DFT results

r²SCAN+rVV10 run on NO2 (No. 1), no spin finished: shear modulus μ = 6.5 GPa, Young's modulus E = 16.8 GPa
HSE06 run on HgThSe2 (No. 166) finished: calculated band gap Eg = 2.2 eV
PBE run on thiospinel MgTi2S4 finished: bulk modulus B = 76 GPa
r2SCAN run on Cu9O8 (No. 2) finished: net spin moment = 0.0 μB/atom
HSEsol run on Rb2AgSbCl6 (Fm-3m) finished: formation energy = -1.4 eV/atom
r²SCAN+rVV10 run on SrCuIO6 (R3) finished: mass per unit volume = 4.94 g cm⁻³, E_hull (compound itself excluded from the hull) = 46 meV per atom, cohesive energy (E_coh) = 3.93 eV/atom
r2SCAN run on K4Fe3RuO8 (P-4) finished: formation energy = -1.6 eV/atom
r2SCAN run on ThTc2O6 (P-31m) finished: net spin moment = 0.0 μB/atom